Computed values

MgPbO2 (P4/nmm), (100) surface, 6.0 Å film | DFT-PBEsol | average nearest-neighbor distance ⟨dNN⟩ 2.120 Å | slab thickness between the outermost nuclei 3.970 Å | min. internuclear distance 1.987 Å
SnPbGe2Se4 (Pm) | r2SCAN+rVV10 | theoretical electronic band gap 0.95 eV
Fe2Co (001) (Fmmm, orthorhombic), 6.0 Å slab | DFT-PBE | electronic density of states near the Fermi level (within about 0.2 eV) 0.995 states/eV per atom | DOS spin polarization near EF -64.77 % | largest local spin magnetic moment μ_spin 2.708 μ_B
Y2Te2S, ultrathin sheet | DFT-PBE | CBM depth below vacuum 4.97 eV
Rh (Fm-3m, cubic), neutral oxygen interstitial, supercell of 27 atoms | DFT-PBE | max. displacement of host atoms 0.228 Å
epsilon-FeSi (001) (P2_13, cubic), 11.2 Å slab | DFT-PBE (remark: doubtful) | work function 4.56 eV
MoAs2 (100) (C2/m, monoclinic), 15.8 Å slab | MACE-MPA-0 (machine-learned potential) | surface energy per unit area 1.38 J/m2
9R-ZnS (R3m), (11-20) surface, 5.6 Å film | DFT-PBE | ionisation energy 6.10 eV; vs observed: ZnS (phase not stated): ionisation energy = 7.5 eV (photothreshold)